First-principles data

According to DFT-PBEsol, the (0001) facet of quartz (silica) (P3121, #152) (d_slab = 9.1 Å) has an electron affinity of 4.66 eV. Experiment gives SiO2 (amorphous) an electron affinity of 0.9 eV (298 K).
According to DFT-PBE, a (10-10)-oriented Sc2InN3 surface (P-3m1, #164) (d_slab = 8.4 Å) has a calculated band gap of 0.25 eV.
At the DFT (LDA) level, a neutral Sc-on-In antisite defect (Sc(In)) in YScInN3 (P3m1, #156) (cell size N_atoms = 24) shows a mean outward shift of the defect site's first shell of neighbours of -0.046 Å and a largest shift of a host atom of 0.057 Å.
At the DFT-PBEsol level, a neutral Sc vacancy (6-fold site) in Y2Sc2AlPN4 (Imm2) (30-atom cell) (remark: doubtful) shows a net spin moment of the cell of 0.929 μB and a largest spin moment on one atom of 0.177 μB.
According to DFT-r2SCAN, Li substituting for Ga in A15 Mo3Ga (Pm-3n) (1 in 8) has a lattice constant a of 4.939 Å, a mean distance from the doped site to its 12 nearest neighbours of 2.743 Å and a change in volume per atom of -0.426 %.
According to DFT-r2SCAN, a (11-20)-oriented IrPtAu2 surface (P-6m2, #187) (d_slab = 4.1 Å) (remark: doubtful) has a density of states within about 0.2 eV of the Fermi level of 1.084 states/eV per atom.
According to DFT-PBEsol, SnSi2O6 (C222) (remark: doubtful: it includes the strain energy of another functional's geometry) has an energy of mixing from SiO2 and SnO2 in the P6422 structure of -0.584 meV/atom.
At the DFT-PBEsol level, the (11-20) surface of InGaSb2 (P3m1) (4.5 Å film) shows a mean distance to the nearest neighbour of 2.649 Å, a distance between the film's outermost nuclei of 3.029 Å and a shortest distance between two atoms of 2.605 Å.
At the PBE+D3(BJ) level, a neutral Se monovacancy (V(Se)) in Hf2SSeTe2 (Cm, #8) (cell size N_atoms = 36) shows a density of states within about 0.4 eV of the Fermi level of 0.273 states/eV per atom.
According to DFT (LDA), TaNbO5 (Pmc21, #26) (remark: doubtful: it includes the strain energy of another functional's geometry) has an energy of mixing from Ta2O5 and Nb2O5 in the Pbam structure of 1.399 meV/atom.
At the rev-vdW-DF2 level, ordered Hf0.75Zr0.25Se2 (P2/m, #10) shows a formation energy of -1.40 eV per atom.
According to DFT-PBEsol, a (010)-oriented GeSiC surface (Imm2, #44) (d_slab = 6.9 Å) has a mean distance to the nearest neighbour of 2.003 Å, a distance between the film's outermost nuclei of 5.392 Å and a shortest distance between two atoms of 1.859 Å.